Simulation summary

- porous organosilicate glass (SiCOH) with two methyl groups to three Si (modelled as Si27C18O45H54), reaction Si-O + H2O → Si-OH + H-O of one molecule with one Si-O bond, mean over 3 typical bonds: r2SCAN on r2SCAN+rVV10 geometries (remark: the same calculation in r2SCAN+rVV10 missed its lab check on reaction energies; the glass is a bond-switching model) energy of the product minus that of the free molecule plus the empty glass 0.12 eV
- Cu native-oxide surrogate, Cu2O(100) with 5.6 bridging OH per square nanometer, reaction O-H* + AlMe2(OiPr) → O-AlMe2* + iPrOH (AlMe2(OiPr) = isopropoxodimethylaluminium), slab cell with a surface area of 1.43 nm²: optB88-vdW//r2SCAN+rVV10 (remark: r2SCAN+rVV10 missed its lab check on barriers) transition-state energy relative to the separated reactants -1.20 eV
- Si–N bond cleavage in Si(OH)3-N(CH3)2 (a cluster model of SiCN) by HF2⁻ in aqueous solution, associative pathway, 3 additional explicit waters, etchant concentration 1 mol/L: ωB97M-V/C-PCM//B3LYP-D4 (remark: this method missed its lab check) reactant-complex free energy at 25 °C, referenced to the free reactants -2.4 kJ mol⁻¹, relative Gibbs energy of TS1 (Si-F formation, 25 °C, separated reactants taken as zero) 21.5 kJ mol⁻¹, Gibbs free energy of the intermediate (adduct) relative to the separated reactants at 25 °C -32.6 kJ mol⁻¹, Gibbs free energy ΔG at 25 °C of the second transition state, in which the Si–N bond breaks and H is transferred, referenced to infinitely separated reactants -29.2 kJ mol⁻¹, ΔG of the product complex vs. separated reactants (25 °C) -59.7 kJ mol⁻¹
- amorphous InGaZnO4 (cooled at 3 K/ps), In atom (bonded to 6 O at 2.07 to 2.38 Å), defect-free, quenched sample 3: LAK on r2SCAN geometries (remark: such values missed their lab check, which had only other elements; a learned potential made the glass) ¹¹⁵In quadrupolar coupling constant C_Q -97 MHz
- interstitial O2 in a-InGaZnO with In:Ga:Zn = 1:4:1, site beside a cavity, triplet O2 when q = 0, metal-bonded through only one O, O–In bond length 2.62 Å: DFT-HSE06 (remark: a learned potential made the glass; not checked against measurements, and a related check on crystals missed; one site in one model; includes a lasting rearrangement of the glass) E_CBM - E(-2/0) 1.06 eV, E_CBM - E(-1/0) 1.28 eV
- the reaction Ru(C6H6)* → Ru(cyclo[CCHCHCHCHCH])* + H* on Al-terminated RuAl(100): optB88-vdW//rev-vdW-DF2 (remark: the same calculation in rev-vdW-DF2 missed its lab check) activation energy from the adsorbed reactant 2.23 eV
- the product complex of the gas-phase ligand exchange Rh(cod)Cp + AlH3 → RhH(cod) + AlH2Cp, singlet; cod: 1,5-cyclooctadiene: ωB97M-V//ωB97X-D3(BJ) (remark: not checked against measurements) ΔH_298 with respect to the isolated reactants -85.6 kJ mol⁻¹
- N(CH3)2 adsorbed on Al/Sc-terminated Al3Sc(111): RPBE//rev-vdW-DF2 (remark: the same calculation in rev-vdW-DF2 missed its lab check) formation energy w.r.t. CH4(g) + NH3(g) + H2(g) 2.19 eV
- cristobalite-like GeSe2 in I-42d, vanadium (V, which isn't a vacancy) on Ge's site: DD-RSH-CAM (remark: a further charge may be stable; this method missed its lab check) most positive stable charge state 0.00 e
- gas-phase dissociative electron attachment e⁻ + InH2(iPr) → InH(iPr) + H⁻: r2SCAN-D4//ωB97X-D3(BJ) (remark: not checked against measurements) thermochemical threshold Eth(0 K) 2.14 eV
- reaction Mo(PhEt)* → Mo* + PhEt* on Mo(110) precovered with 8.0 O per nm², 1.12 nm² cell, PhEt: ethylbenzene: harmonic transition-state theory on rev-vdW-DF2 (remark: this method missed its lab check on clean surfaces' barriers; only an estimate, as no saddle converged) log10(kf/s⁻¹) at 200 °C -7.8, log10(kf/s⁻¹) at 300 °C -4.0, log10(kf/s⁻¹) at 400 °C -1.3
- amorphous form of Ga2O3, Ga atom (bonded to 5 O; 2.79 Å from the defect) at interstitial H (charge +1; as a hydroxyl; nearest metals Ga at 2.5 Å, Ga at 2.7 Å, Ga at 2.8 Å, Ga at 2.8 Å and Ga at 2.8 Å): DFT-r2SCAN (remark: such values missed their lab check; a learned potential made the glass) gallium-71 quadrupolar coupling C_Q -15.4 MHz, electric-field-gradient (EFG) asymmetry η 0.23
- CoSi2 in Fm-3m, V on Co's site: RPBE (remark: not checked against measurements) formation energy relative to the most stable V site in the extreme Co-rich limit, where a native defect has zero formation energy 2.57 eV, formation energy relative to the most stable V site in the extreme Si-rich limit, where a native defect has zero formation energy 1.67 eV, formation energy above that of the most favorable V site, for chemical potentials at the middle of their allowed range 2.12 eV
- the gas-phase dissociative ionization e⁻ + IrCl(CO)2 → Ir(CO)2⁺ + Cl + 2 e⁻: B2GP-PLYP-D3(BJ)//ωB97X-D3(BJ) (remark: not checked against measurements; a ground state's spin is unsure) thermochemical threshold Eth(0 K) 12.51 eV
- gaseous CH2(SiCl3)2⁺, doublet, cation of: bis(trichlorosilyl)methane: ωB97X-D3(BJ) shortest Si–Cl bond distance 1.993 Å, longest Si–Cl bond length 2.163 Å, shortest C–Si bond distance 1.838 Å, longest C–Si bond length 1.843 Å, carbon–hydrogen bond length 1.096 Å
- Cu in Fm-3m, coherent twin boundary with (111) as the twin plane: DFT-r2SCAN (remark: rough) expansion normal to the fault plane 0.01 Å
- gas-phase reaction TaEtF4 → TaHF4 + C2H4: transition-state theory on ωB97M(2)//PBE0-D3(BJ) (remark: not checked against measurements; the saddle lies below the separated products) log10(k∞/s⁻¹) at 200 °C -3.5, log10(k∞/s⁻¹) at 300 °C -0.7, log10(k∞/s⁻¹) at 400 °C 1.3
- amorphous In-Zn mixed oxide with a molar In-to-Zn ratio of 1:2, metal with a share of the trapped electrons at an O vacancy (charge 0): DFT-r2SCAN (remark: such values missed their lab check, which had only other elements; a learned potential made the glass; some sites may ionize in a larger cell; some sites aren't minima in HSE06; some sites include a lasting rearrangement of the glass) absolute value of C_Q(¹¹⁵In), averaged over 10 In-occupied sites 241 MHz, lower end of the range of ¹¹⁵In C_Q magnitudes at 10 indium sites 48 MHz, ¹¹⁵In nuclear quadrupole coupling constant C_Q (absolute value, maximum over 10 indium sites) 459 MHz, 1σ width of the distribution of indium-115 quadrupolar coupling (C_Q) magnitudes over 10 In sites 116 MHz, unsigned ¹¹⁵In QCC (C_Q), avg. of the 4 sites with In–O CN of 3 318 MHz, unsigned ¹¹⁵In QCC (C_Q), avg. of the 3 sites with In–O CN of 4 237 MHz
- vacant O site near the boundary between non-crystalline Al2O3 and non-crystalline In3GaZn2O8, d = 3.2 Å from interface 1 into a-Al2O3, local coordination 3 × Al: DFT-HSE06 (remark: one site in one model) net spin magnetic moment in charge state +2 0.00 Bohr magnetons, shortest Al···Al separation across the vacancy, charge state +2 3.31 Å
- w-AlN, magnesium interstitial, charge state +2, free-carrier scattering neglected, defect concentration 1 × 10²⁰ cm⁻³, directionally averaged: r2SCAN + T-matrix and Boltzmann transport (remark: this method missed its lab check on dopants that give free carriers; the defect's scattering is probably a little low) κL (300 K, massless defect, IFC perturbation only) 198 W/(m·K)
- GaAs in F-43m, under (001)[100] shear, all other stress components relaxed: DFT-r2SCAN true (Cauchy) shear stress when sheared by 1.4% 0.85 GPa, true (Cauchy) shear stress when sheared by 3.5% 2.10 GPa, true (Cauchy) shear stress when sheared by 7% 4.16 GPa, true (Cauchy) shear stress when sheared by 10.5% 6.18 GPa, true (Cauchy) shear stress when sheared by 14% 8.07 GPa, true (Cauchy) shear stress when sheared by 17.5% 9.78 GPa
- surface reaction CH2CHCCH(ads) + O(ads) → CHCHCCH(ads) + OH(ads) on Rh(211): optB88-vdW//rev-vdW-DF2 (remark: not checked against measurements) reaction energy with each species adsorbed separately -0.09 eV
- interstitial O atom at the commensurate interface between the Si-terminated (111) surfaces of CoSi2 and 3C-SiC, areal solute density 1/1.10 nm⁻², commensurate 9:13 surface cells, θ = 13.9°, ε(SiC) = 1.5%, 1.5%: DFT-PBEsol (remark: not checked against measurements; an idealized interface, with no sites tried inside the SiC) segregation energy at the most stable site, relative to an interstitial site in bulk CoSi2 (negative = favourable) -1.71 eV
- Al(CH3CH(CH2)CH3)2(CH2CHCH2) adsorbed on Al/Ir-terminated IrAl(110): optB88-vdW//rev-vdW-DF2 (remark: the same calculation in rev-vdW-DF2 missed its lab check; a pose with a barely broken bond is lower; some starts fell apart, so it may be short-lived) chemisorption or physisorption energy (negative if bound) -2.78 eV, formation energy w.r.t. Al(s) + CH4(g) + H2(g) 5.46 eV